Computed values

## amorphous SiO2 with 4.1 OH per nm², MoCl5 adsorbed on a full inhibitor layer of ethanol (bound by EtOH + OH* → C2H5O* + H2O; 3.4 per nm²), 1.45 nm² cell
r2SCAN+rVV10 results
remark: not checked against measurements; one patch of a glass that a learned potential made; the slab has a lower form
molecular adsorption energy (negative if bound): -0.63 eV

## bare TiN(100), tricarbonyl(1,3-cyclohexadiene)ruthenium adsorbed on a full inhibitor layer of pyridine (bound by pyridine → C5H4N* + ½ H2; 4.5 per nm²), 1.78 nm² cell
optB88-vdW//r2SCAN+rVV10 results
remark: not checked against measurements; its electronic state is in doubt
molecular adsorption energy (negative if bound): -0.67 eV

## clean (0001) facet of Ru, tricarbonyl(1,3-cyclohexadiene)ruthenium adsorbed on a full inhibitor layer of butanal (bound by butanal → C4H7O* + ½ H2; 3.8 per nm²), 1.57 nm² periodic slab model
optB88-vdW//r2SCAN+rVV10 results
remark: not checked against measurements
molecular adsorption energy (negative if bound): -0.87 eV

## β-Si<sub>3</sub>N<sub>4</sub>(0001) with mixed OH/NH termination (6.0 and 6.0 groups per nm², respectively), tetrakis(dimethylamido)hafnium adsorbed, 1.50 nm² periodic slab model
rev-vdW-DF2//r2SCAN+rVV10 results
remark: not checked against measurements; the slab has a lower form
molecular adsorption energy (negative if bound): -0.86 eV

## clean (110) facet of W, bis(cyclopentadienyl)dimethylhafnium adsorbed on a full inhibitor layer of trimethoxy(propyl)silane (bound by Si(nPr)(OMe)3 → SiC5H13O2* + CH2O* + ½ H2; 2.0 per nm²), less one molecule per cell,, 1.48 nm² periodic slab model
rev-vdW-DF2//r2SCAN+rVV10 results
remark: not checked against measurements; the reference layer relaxed to a lower form
molecular adsorption energy (negative if bound): -1.54 eV

## amorphous Al<sub>2</sub>O<sub>3</sub> surface bearing 7.2 OH groups per nm², Mo(CO)6 adsorbed on a full inhibitor layer of pivalic acid (bound by tBuCOOH + OH* → C5H9O2* + H2O; 3.6 per nm²), less one molecule per cell,, 1.11 nm² periodic slab model
r2SCAN+rVV10 results
remark: not checked against measurements; one patch of a glass that a learned potential made; the slab has a lower form
molecular adsorption energy (negative if bound): -0.52 eV